Computed values

Q: What does r2SCAN meta-GGA give for a magnesium atom occupying a hafnium lattice site adjacent to a titanium atom occupying a hafnium lattice site (Mg_Hf–Ti_Hf) in baddeleyite-type hafnium oxide (charge -2, atom: Mg with 7 O at 2.07 to 2.49 Å, part of the defect)?
A: The ground-state Bader charge of Mg is 1.71 e.

Task: estimate the transition-state theory on RPBE//r²SCAN+rVV10 result for the reaction WF6 → WF5* + F* (dissociative adsorption) on clean InP(110) (1.47 nm² surface cell) (remark: r2SCAN+rVV10 missed its lab check on barriers).
Answer: log10 of the rate in s⁻¹ per unoccupied site for gas-phase reactant at 1 Torr crossing the barrier at 100 °C -14.2, log10 of the rate in s⁻¹ per unoccupied site for gas-phase reactant at 1 Torr crossing the barrier at 200 °C -10.9, log10 of the rate in s⁻¹ per unoccupied site for gas-phase reactant at 1 Torr crossing the barrier at 300 °C -8.8 and log10 of the rate in s⁻¹ per unoccupied site for gas-phase reactant at 1 Torr crossing the barrier at 400 °C -7.2

Task: estimate the RPBE//r²SCAN+rVV10 result for the etch step (*Ge)2(*GeI)GeI + HF(g) → (*Ge)2GeIF + *GeHI (HF breaking the Ge-Ge dimer bond) on Ge(100)(2×1)-I, one I atop each dimer atom (1.28 nm² surface cell) (remark: r2SCAN+rVV10 missed its lab check on barriers; a lower path may exist).
Answer: activation energy from the adsorbed state 2.54 eV, ΔE_TS (relative to the separated reactants) 2.47 eV and E_a,rev 1.00 eV

Task: estimate the LAK on r²SCAN geometries result for an O atom (bonded to 1 In and 2 Ga; to 1 In and 3 Ga without the defect; 2.59 Å from the defect) at an O vacancy (charge +2; the missing O was bonded to 1 In and 3 Ga; nearest metals In at 2.0 Å, Ga at 2.3 Å, Ga at 2.3 Å, Ga at 2.6 Å and Ga at 3.4 Å) in amorphous In-Ga-Zn oxide (In:Ga:Zn = 1:2:1) (remark: such values missed their lab check; a learned potential made the glass; includes a lasting rearrangement of the glass; the sign means little, as η is near 1).
Answer: nuclear quadrupole coupling constant C_Q of ¹⁷O -3.73 MHz

Q: What does PBEsol on HSE06 geometries give for an aluminum atom occupying a tin lattice site adjacent to a tantalum atom occupying a tin lattice site (Al_Sn–Ta_Sn) in rutile tin dioxide (P4_2/mnm) (spin-1/2 center with charge +1, near-Cs symmetry)?
A: The summed spin population Σρ(Al) is -0.01 electrons, the summed spin population Σρ(O) is 1.03 electrons, the summed spin population Σρ(Sn) is -0.03 electrons and the summed spin population Σρ(Ta) is 0.00 electrons.

Q: What does LC-ωPBE-D3(BJ)/SMD//B3LYP-D4 give for Si–C bond cleavage in the SiC or SiCO cluster model SiF3-CH2CH2SiH3 by HF in aqueous solution (associative attack at 1 molar etchant, with 3 more water molecules included explicitly) (remark: this method missed its lab check)?
A: The Gibbs free energy of association of the separated reactants into the reactant complex at 25 °C is 31.1 kJ mol⁻¹, the Gibbs activation energy ΔG‡ of TS1 measured from the separate reactants (2 H transfers with formation of the Si-F bond, 25 °C) is 48.8 kJ mol⁻¹, the G_rel of the intermediate (adduct, 25 °C, separated reactants as reference) is 26.3 kJ mol⁻¹, the Gibbs energy of the second transition state relative to the separated reactants (Si-O forms, Si-C breaks and 2 H transfers, 25 °C) is 136.4 kJ/mol and the Gibbs free energy of the product complex relative to the separated reactants at 25 °C is -73.5 kJ mol⁻¹.

Task: estimate the r2SCAN meta-GGA result for an In atom (bonded to 4 O; to 5 O without the defect; 2.35 Å from the defect) at an O vacancy (charge 0; the missing O was bonded to 3 In and 1 Zn; nearest metals Zn at 1.6 Å, In at 2.1 Å, In at 2.3 Å, In at 2.8 Å and In at 2.9 Å) in a-InGaZnO (In:Ga:Zn = 5:1:6) (remark: not checked against measurements; a learned potential made the glass; with the core hole its sign may differ).
Answer: initial-state In 1s core-level shift (CLS) from the mean In binding energy in the defect-free film 0.28 eV and In 1s binding energy shift in the initial-state approximation, relative to the same atom without the defect 0.32 eV

Task: estimate the optB88-vdW//rev-vdW-DF2 result for the reaction CN* → C* + N* on Al/Cu-terminated θ-CuAl2(101) (remark: not checked against measurements; the surface itself rearranges).
Answer: ΔE of reaction with adsorbates at infinite separation -0.78 eV

Q: What does HSE06 on r²SCAN+rVV10 geometries give for calcium and zirconium co-doped AlN, hexagonal BN-like polymorph with planarity enforced, 8.33% and 8.33% of cation sites respectively (in-plane lattice fixed to that of wurtzite (0001) at +2% biaxial strain, one Al40Ca4Zr4N48 special quasirandom structure) (remark: not checked against measurements)?
A: The valence-band maximum (VBM) position vs. that of the WZ film, with energies lined up at the anions is 0.78 eV and the lowest unoccupied level with respect to that of the wurtzite film, using the anions for alignment is -0.03 eV.

Task: estimate the RPBE//rev-vdW-DF2 result for N2H4* dissociation to 2 NH2* on the Ru(0001) surface covered with 5.9 C2H5 per nm² (surface cell area 1.02 nm²) (remark: the reactant is unbound in this method, so this means little).
Answer: activation barrier relative to the adsorbed reactant 0.37 eV

Task: estimate the HSE06 hybrid DFT result for a tungsten atom occupying a hafnium lattice site adjacent to interstitial hydrogen (W_Hf–H_i) in HZO (Pc) (total spin moment of 1 μB in the -2 charge state and 0 μB in the -3 charge state, with a metastable structure in the -3 charge state) (remark: such barriers missed their lab check, and real ones can be far lower).
Answer: electron capture barrier E_b (classical, CCD, initial charge state q = -2) 0.06 eV and Marcus barrier for conduction-band electron capture by the -2 charge state 0.06 eV

Q: What does DD-PBE0 on HSE06 geometries give for a nitrogen atom occupying an oxygen lattice site adjacent to a zinc atom occupying an indium lattice site (N_O–Zn_In) in bixbyite indium oxide (Ia-3) (charge +1, spin 1/2, on the In site with 6 O at a mean 2.19 Å, about C1 symmetry, nucleus: O with 4 In at 2.14 to 2.24 Å, 2.73 Å from the atom with the most spin)?
A: The isotropic hyperfine parameter a for ¹⁷O is -16.0 MHz, the anisotropic ¹⁷O hyperfine coupling constant b (A∥ = a + 2b) is -6.01 MHz, the quadrupolar coupling constant χ of oxygen-17 is 1.71 MHz and the spin density integrated over the atom's Voronoi cell is 0.034 electrons.

Q: What does r²SCAN+rVV10 give for a 4-atom rhenium nucleus on the surface of monolayer WS2 (lowest-energy structure found, unreacted with the surface) (remark: this method missed its lab check; rests on an intact structure that is metastable against reacting with the surface)?
A: The formation energy per atom with respect to bulk metal is 3.86 eV, the cluster binding energy per atom with respect to atoms in vacuum (> 0 if bound) is 4.10 eV and the fragmentation energy, N → 2 + 2 atoms, both fragments adsorbed is 5.13 eV.

Task: estimate the HSE06 hybrid DFT result for C_i near the SiO2/4H-SiC(11-20) interface (2.5 Å into the amorphous SiO2 from interface 2, bonded to 2 O + 1 Si at charge +2, bonded to 2 O + 1 Si at charge -2, Fermi level at the VBM of 4H-SiC, against graphite) (remark: one site in one model; includes a wider rearrangement of the stack; the defect moves or rebonds away from this site; not checked against measurements).
Answer: formation energy, charge state +1 2.10 eV

Task: estimate the PBE0-D3(BJ)/SMD//B3LYP-D4 result for the aqueous cleavage of the Si-N bond of Si(NH2)2(OH)-NHSiH3 (a cluster model of silicon nitride) by H3PO4 (no further explicit waters, etchant at 1 mol/L, associative path) (remark: this method missed its lab check).
Answer: G(TS4) − G(separated reactants) for Si-N cleavage at 25 °C -35.1 kJ mol⁻¹ and Gibbs free energy of the product complex relative to the separated reactants at 25 °C -76.7 kJ mol⁻¹

Q: What does HSE06 hybrid DFT give for a lanthanum atom occupying an aluminum lattice site adjacent to a magnesium atom occupying an aluminum lattice site (La_Al–Mg_Al) in α-alumina (charge 0, spin 1/2, about C1 symmetry, nucleus: O with 4 Al at 1.85 to 1.98 Å, 2.58 Å from the atom with the most spin)?
A: The ¹⁷O HFC principal value A_ii (lowest in magnitude) is 1.10 MHz, the oxygen-17 hyperfine interaction tensor eigenvalue with the middle absolute value is 1.15 MHz, the oxygen-17 hyperfine interaction tensor eigenvalue farthest from zero is -10.4 MHz and the A_iso^core(¹⁷O) is 2.98 MHz.

Task: estimate the r²SCAN molecular dynamics result for the recoil ejection of AlCl from the surface of initially bare Al(111), then modified (added Cl: 14.5 per nm²) (kick along the outward normal to the group fragment of 1 Al and 1 Cl as a whole with ligands that it shared with its neighbours, which has 8 Al-Al and 1 Cl-Al bonds to the surface and whose Al lies 5.68 Å below the highest atom, 0.83 nm² cell at 0 K, one trajectory after a recoil of 11.31 eV, the departing fragment being the kicked atoms with any ligands that hung on them, less any that have broken away).
Answer: total on-site magnetic moment of the departing fragment's atoms at 377.68 fs 0.00 Bohr magnetons, total on-site magnetic moment of the departing fragment's atoms at 420.14 fs 0.00 Bohr magnetons and total on-site magnetic moment of the departing fragment's atoms at 470.41 fs 0.00 Bohr magnetons

Q: What does HSE06 ΔSCF give for a Si atom (bonded to 4 O at 1.60 to 1.63 Å; bonded to the added O; 1.7 Å into the amorphous SiO2 from the SiO2/HfO2 interface nearest the channel's upper face) at interstitial O (charge -2; 3.1 Å into the amorphous SiO2 from the SiO2/HfO2 interface nearest the channel's upper face) in a stack of HfO2/SiO2 on a (001)-oriented silicon substrate (remark: atoms' shifts narrowly missed their lab check; one small model of the interface; includes a wider rearrangement of the stack; atoms move off their sites; the frozen core made Si's shifts 12% too large in test molecules; includes this model's interface dipole)?
A: The ΔE_B(Si 2p) referenced to the mean E_B inside the Si without the defect is 2.76 eV.

Q: What does r2SCAN meta-GGA give for an O atom (neighbours Ga at 1.90 Å (which has 4 O), Zn at 2.10 Å (4 O), In at 2.22 Å (5 O), In at 2.26 Å (6 O); 2.76 Å from the defect) at an O vacancy (charge +2; the missing O was bonded to 2 In, 1 Ga and 1 Zn; nearest metals Zn at 2.2 Å, In at 2.3 Å, In at 2.3 Å, Ga at 2.9 Å and Ga at 3.2 Å) in a-InGaZnO (In:Ga:Zn = 1:3:2) (remark: not checked against measurements; a learned potential made the glass; without the cell's charged background, about 0.2 eV higher per unit of positive charge; with the core hole its sign may differ)?
A: The initial-state O 1s core-level shift (CLS) from the mean O binding energy in the defect-free film is 0.38 eV and the O 1s binding energy shift in the initial-state approximation, relative to the same atom without the defect is 0.61 eV.

Q: What does HSE06 on r²SCAN geometries give for an O atom (bonded to 3 In and 1 Ga; 2.79 Å from the defect) at an O vacancy holding one H (charge -1; as H on metal; the missing O was bonded to 1 In and 2 Ga; nearest metals Ga at 1.6 Å, In at 1.7 Å, Ga at 2.1 Å, In at 3.5 Å and In at 3.6 Å) in a-InGaZnO (In:Ga:Zn = 4:1:1) (remark: such values missed their lab check; a learned potential made the glass; it may ionize in a larger cell; metals trap two of the electrons, and in HSE06 such forms are almost never as stable as charge +1)?
A: The nuclear quadrupole coupling constant C_Q of ¹⁷O is -1.29 MHz.

Q: What does r²SCAN+rVV10 give for a gain peak (mostly the N-C stretch of CH3 bonded to N; the lower in wavenumber of 2 such) in the infrared difference spectrum (after less before, reacting groups only, field normal to the surface, 20 cm-1 line width) of the step Hf(NEtMe)4 → Hf(NEtMe)3* + NEtMe* on clean silicon (100) surface with p(2×2) dimer buckling (cell area 1.2 nm²) (remark: the product may have lower forms)?
A: The harmonic vibrational frequency is 992 1/cm.

Task: estimate the r²SCAN on r²SCAN+rVV10 geometries result for a surface Ni atom (bonded to 9 Ni, and to O of the adsorbate; level with the adsorbate-free surface's top heavy atom; one of 3 alike) beside reacted MoO2Cl2 (split into ClMoO2 (on Ni) and Cl (on Ni)) on uncovered (111) face of nickel (θ = 1.20 nm⁻²) (remark: other products may be lower).
Answer: Bader charge on Ni in the ground state 0.12 e, Bader charge on Ni in the core-hole state, including the charge of the hole 0.26 e, site-resolved Ni spin moment in the electronic ground state 0.68 Bohr magnetons, site-resolved Ni spin moment after core-hole creation -0.04 Bohr magnetons and range (max − min) of Ni 2p3/2 shifts over like atoms in the initial-state approximation 0.13 eV

Task: estimate the r²SCAN ΔSCF on r²SCAN+rVV10 geometries result for an N atom (in C7H12NOZr; bonded to 2 C and Zr, and to Ga of the surface) of the adsorbed product of the step O-Zr(C5H5)(NMe2)2* + H2O → O-Zr(C5H5)(NMe2)(OH)* + HNMe2 (earlier: ZrCp(NMe2)3 binds at O-H and loses NMe2 as HNMe2) on amorphous InGaZnO4 with 6.9 OH per nm² (coverage 0.86 per nm²) (remark: its lab check passed, but had no case like this; one small patch, and a learned potential made the glass; the surface is metastable, as it has a lower form; the product may have lower forms).
Answer: N 1s binding energy (referenced to the vacuum level of the adsorbate-free surface, calibrated to one measured line) 403.35 eV

Q: What does r2SCAN meta-GGA give for a rhodium atom occupying a zirconium lattice site (Rh_Zr) in ferroelectric orthorhombic zirconia (remark: the spin is unsure)?
A: The number of unpaired electrons in the -5 charge state is 0.0.